First-principles data

Cl2CsTl [Fm-3m], temperature: 600, bands: hse06, doping: 21
functional: Boltzmann transport at a constant relaxation time (r2SCAN's bands fitted to HSE06's, with spin-orbit coupling)
thermoelectric power for 10²¹ holes/cm³ at 600 K assuming a constant relaxation time: 207 μV K⁻¹
hole transport effective mass at 600 K and a carrier density of 10²¹ cm⁻³: 3.26 m_0
hole complexity factor at 600 K and p = 10²¹ cm⁻³: 1.9
(S²σ)_max for hole doping (CRTA, τ = 10 fs, T = 600 K): 36.8 μW/(cm K²)
best-axis power factor S²σ at optimal hole doping at 600 K for a relaxation time of 10 fs: 36.8 μW/(cm K²)
thermoelectric power factor (PF) anisotropy ratio, best/worst axis, with hole doping optimised for the best axis (T = 600 K): 1.0

CsRhTe2 [P6_3/mmc], temperature: 600, bands: hse06, doping: 21
functional: Boltzmann transport at a constant relaxation time (r2SCAN's bands fitted to HSE06's, with spin-orbit coupling)
thermoelectric power for 10²¹ holes/cm³ at 600 K assuming a constant relaxation time: 86 μV K⁻¹
hole transport effective mass at 600 K and a carrier density of 10²¹ cm⁻³: 1.21 m_0
hole complexity factor at 600 K and p = 10²¹ cm⁻³: 1.4
(S²σ)_max for hole doping (CRTA, τ = 10 fs, T = 600 K): 24.2 μW/(cm K²)
best-axis power factor S²σ at optimal hole doping at 600 K for a relaxation time of 10 fs: 28.5 μW/(cm K²)
thermoelectric power factor (PF) anisotropy ratio, best/worst axis, with hole doping optimised for the best axis (T = 600 K): 1.8

Ba3PbTe4 [Cmcm], temperature: 600, bands: hse06, doping: 21
functional: Boltzmann transport at a constant relaxation time (r2SCAN's bands fitted to HSE06's, with spin-orbit coupling)
thermoelectric power for 10²¹ holes/cm³ at 600 K assuming a constant relaxation time: 118 μV K⁻¹
hole transport effective mass at 600 K and a carrier density of 10²¹ cm⁻³: 1.21 m_0
hole complexity factor at 600 K and p = 10²¹ cm⁻³: 2.4
(S²σ)_max for hole doping (CRTA, τ = 10 fs, T = 600 K): 32.6 μW/(cm K²)
best-axis power factor S²σ at optimal hole doping at 600 K for a relaxation time of 10 fs: 92.0 μW/(cm K²)
thermoelectric power factor (PF) anisotropy ratio, best/worst axis, with hole doping optimised for the best axis (T = 600 K): 23.1

AuCl3Cs3Rb [Pm-3m], temperature: 600, bands: hse06, doping: 21
functional: Boltzmann transport at a constant relaxation time (r2SCAN's bands fitted to HSE06's, with spin-orbit coupling)
thermoelectric power for 10²¹ holes/cm³ at 600 K assuming a constant relaxation time: 49 μV K⁻¹
hole transport effective mass at 600 K and a carrier density of 10²¹ cm⁻³: 1.03 m_0
hole complexity factor at 600 K and p = 10²¹ cm⁻³: 0.7
(S²σ)_max for hole doping (CRTA, τ = 10 fs, T = 600 K): 7.6 μW/(cm K²)
best-axis power factor S²σ at optimal hole doping at 600 K for a relaxation time of 10 fs: 7.6 μW/(cm K²)
thermoelectric power factor (PF) anisotropy ratio, best/worst axis, with hole doping optimised for the best axis (T = 600 K): 1.0